- free-standing (110) slab of monoclinic (P21/c) ZrO<sub>2</sub> with 8 cation layers, 1 H<sub>2</sub>O adsorbed on each surface per 39 Å² cell: r²SCAN+rVV10 (remark: not checked against measurements) surface stress along the 5.29 Å cell edge (tensile positive) -1.99 N/m, surface stress τ transverse to the 5.29 Å unit-cell edge (τ > 0 tensile) 0.39 N/m, surface shear stress magnitude along the 5.29 Å cell vector 0.19 N/m